{"compound": "Ti4CN3", "space_group": "Cmmm", "system": "neutral C_N (site 1 of 2), 32-atom cell, μi = μi(pure element)", "method": "AM05", "remark": "doubtful: it includes the strain energy of another functional's geometry", "defect formation energy [eV]": 1.69}
{"compound": "Al2AsSb(11-20)", "space_group": "R3m", "system": "4.2-Å-thick slab", "method": "SevenNet-0 (machine-learned potential)", "surface energy [J/m²]": 0.38}
{"compound": "In4Sn3Pb", "space_group": "I-42m", "system": "As_Pb, site fraction 1/4", "method": "r²SCAN+rVV10", "density of states within about 0.4 eV of the Fermi level [states/eV per atom]": 0.492}
{"compound": "Rb2SiF6 (rubidium hexafluorosilicate)", "space_group": "Fm-3m", "system": "(110) slab, 12.2-Å-thick slab", "method": "optB88-vdW", "ionization potential [eV]": 8.12}
{"compound": "Hf3S2Se2Te2", "system": "neutral V_Te in a sheet, supercell size: 27 atoms", "method": "DFT-PBEsol", "density of states within about 0.4 eV of the Fermi level [states/eV per atom]": 0.311}
{"compound": "AlIn2P2As", "space_group": "Cm", "method": "DFT-PBE", "mean electron mass [electron masses]": 0.07}
{"compound": "Ba2LaNbO6(010)", "space_group": "C2/m", "system": "6.1-Å-thick slab", "method": "DFT-PBEsol", "remark": "doubtful: it includes the strain energy of another functional's geometry", "surface energy [J/m²]": 1.00}
{"compound": "Ga6PAs5", "space_group": "P3m1", "system": "neutral P-on-As antisite (site 1 of 5), 36-atom cell, from the pure elements", "method": "DFT-PBEsol", "defect formation energy [eV]": -0.16}
{"compound": "InScAl2O6", "space_group": "P21/c", "method": "DFT-PBE", "lattice constant a [Å]": 8.511, "lattice constant b [Å]": 5.136, "lattice constant c [Å]": 5.158, "density [g/cm³]": 4.569, "mean distance to the nearest neighbour [Å]": 1.851, "β of the conventional cell [°]": 93.28}
{"compound": "TaSi2 (tantalum disilicide)", "space_group": "I4/mmm", "system": "(001) slab, 16.3-Å-thick slab", "method": "BLYP", "remark": "doubtful: it includes the strain energy of another functional's geometry", "surface energy [J/m²]": 1.23}
{"compound": "hexagonal InGaO3", "space_group": "P63/mmc", "system": "F substituting for O (4-fold site), 5.56% F", "method": "DFT-PBEsol", "lattice constant a [Å]": 3.340, "lattice constant c [Å]": 12.23, "mean distance from the doped site to its 4 nearest neighbours [Å]": 2.278, "change in volume per atom [%]": 2.084}
{"compound": "Ga2AlSb3", "space_group": "I-4m2", "method": "PET-OMAD-S+D3(BJ) (machine-learned potential)", "volume [Å³ per atom]": 27.7}
{"compound": "Li2Sr", "space_group": "Fd-3m", "system": "La_Sr, site fraction 1/16", "method": "DFT-PBEsol", "density of states within about 0.4 eV of the Fermi level [states/eV per atom]": 0.833}
{"compound": "RuCuAl4", "space_group": "I422", "system": "Si substituting for Al, 1 in 16", "method": "PET-OMat-S (machine-learned potential)", "substitution energy [eV]": 0.30}
{"compound": "rock-salt yttrium monoselenide", "method": "DFT-r2SCAN", "density of states within about 0.4 eV of the Fermi level [states/eV per atom]": 0.499}
{"compound": "SnGeSeTe", "space_group": "R3m", "method": "HSE06@PBE", "calculated band gap [eV]": 0.26}